Computed values

At the r2SCAN+rVV10 level, the reaction Si-H* + HfCp(NMe2)3 → Si-Hf(C5H5)(NMe2)2* + HNMe2 (ligand exchange on a hydrogen-ended surface) on Si(100)-(2×1), with one H on each dimer atom (1.18 nm² cell) shows a zero-point correction to the activation barrier (from the adsorbed state) of -0.03 eV, a zero-point correction to the transition-state energy (relative to the separated reactants) of -0.02 eV, a zero-point correction to the adsorption energy before reaction of 0.01 eV and a zero-point correction to the reaction energy (from the separated reactants to the separated products) of 0.11 eV.

At the B2GP-PLYP-D3(BJ)//ωB97X-D3(BJ) level, the gas-phase ion-pair formation e⁻ + Ta(OEt) → Ta⁺ + OEt⁻ + e⁻ (remark: not checked against measurements; spin-contaminated; an atom's spin-orbit lowering may be too small) shows a thermochemical threshold energy at 0 K of 10.39 eV.

According to transition-state theory on r2SCAN+rVV10, the reaction O-H* + Ru(EtCp)2 → O-Ru(EtCp)* + EtCpH (Ru(EtCp)2 = bis(ethylcyclopentadienyl)ruthenium) at a full inhibitor layer of aniline (bound by aniline + OH* → C6H6N* + H2O; 2.7 per nm²), less one molecule per cell, on amorphous TiO2 with 4.1 OH per nm² (1.46 nm² cell, gas at 10 Pa) (remark: not checked against measurements; an unconfirmed saddle; one patch of a glass that a learned potential made; with estimated vibrations) has a Arrhenius activation energy of the reaction from the adsorbed state (250 °C) of 1.96 eV, a log10 of the prefactor of the reaction from the adsorbed state in s⁻¹ (250 °C) of 14.1, a log10 of the rate constant of the reaction from the adsorbed state in s⁻¹ (250 °C) of -4.8, a log10 of the reverse rate constant in s⁻¹ (250 °C) of 2.5 and a log10 of the reaction probability per collision (250 °C) of -13.2.

According to harmonic transition-state theory on RPBE//rev-vdW-DF2, adsorbed SiCH3 + adsorbed H → adsorbed CH4 + adsorbed Si over Ru(0001) (remark: only an estimate, as no saddle converged) has a log10 of the forward rate constant in s⁻¹ (200 °C, per site at unit coverages) of -10.1, a log10 of the forward rate constant in s⁻¹ (300 °C, per site at unit coverages) of -6.0, a log10 of the forward rate constant in s⁻¹ (400 °C, per site at unit coverages) of -3.1 and a log10 of the backward rate constant in s⁻¹ (300 °C, per site at unit coverages) of -1.2.